hybrid DFT (HSE06) gives rhombohedral LiSbTe$_2$ (#166) a calculated direct gap E$_g$^dir of 1.18 eV and a calculated E$_g$^SOC of 0.84 eV.